Calculated properties

BLYP gives Si substituting for Al in AgAlSe2 in P42/m (1 in 8) (remark: doubtful: it includes the strain energy of another functional's geometry) a substitution energy of 2.99 eV. r2SCAN predicts that Ge₂PdTi₂ in P4/mbm, No. 127 has a density of states within about 0.4 eV of the Fermi level of 0.633 states/eV per atom. Experimentally, Pd2Si (P-62m) has a = 6.496, c = 3.433 Å (Fe2P type). r2SCAN predicts that hexagonal Pd₂Si has a lattice constant a of 6.471 Å and a lattice constant c of 3.501 Å. r2SCAN predicts that a neutral native Bi interstitial in Ba₄BiSe₂ in I4₁/amd, No. 141 (28-atom host supercell) has a density of states within about 0.4 eV of the Fermi level of 0.451 states/eV per atom. MS-PBEl predicts that NbTa₅W₆ in Immm, No. 71 (remark: doubtful: it includes the strain energy of another functional's geometry) has a formation energy of -0.09 eV/atom. r2SCAN predicts that In₃Pt₁₂Rh in P4/mmm, No. 123 has a lattice constant a of 3.999 Å and a lattice constant c of 15.93 Å. HSE06 gives a (001) slab of HfSbTi₂ (slab thickness of about 8 Å, indexed in the ordered cell, Ti atoms nearest the surface replaced with Nb) a calculated band gap of 0.00 eV. HSE06 gives Nb substituting for Zr in ZrPdNiSn in F-43m (1 in 8) (remark: doubtful: it includes the strain energy of another functional's geometry) a substitution energy of 1.44 eV.